1. BaZrP in #129: r2SCAN+rVV10 mean atoms-in-molecules (AIM) basin volume for Ba 42.7 Å^3, mean atoms-in-molecules (AIM) basin volume for Zr 17.6 Å^3, mean atoms-in-molecules (AIM) basin volume for P 34.2 Å^3
2. Sr2GdUO6 in #225: HSE06 calculated minimum direct energy gap 3.31 eV
3. La5Si2BO13 in #6: HSE06 calculated minimum direct energy gap 6.13 eV, calculated SOC-corrected band gap 6.13 eV
4. SbCNS3F6 in #2: r2SCAN+rVV10 nitrogen 2p occupation number per atom 3.2, VBM-referenced center of mass of the occupied N 2p partial DOS -4.81 eV, sulfur 3p occupation number per atom 3.5, VBM-referenced center of mass of the occupied S 3p partial DOS -4.33 eV, fluorine 2p occupation number per atom 5.6, VBM-referenced center of mass of the occupied F 2p partial DOS -4.35 eV
5. AgZn3Al in #8: r2SCAN elastic constant C11 155 GPa, elastic constant C12 83.7 GPa, elastic constant C13 69.1 GPa, elastic constant C22 110 GPa, elastic constant C23 78.1 GPa, elastic constant C33 124 GPa
6. RhAu2Zn5 in #139: r2SCAN calculated bandgap energy 0.00 eV
7. C4H6CaN6O8P2 in #14: r2SCAN+rVV10 elastic constant C44 30.8 GPa, elastic constant C55 18.1 GPa, elastic constant C66 14.2 GPa, elastic constant C15 -19.6 GPa, elastic constant C25 2.0 GPa, elastic constant C35 -3.4 GPa
8. C17H9F4N in #2: HSE06 calculated bandgap energy 3.66 eV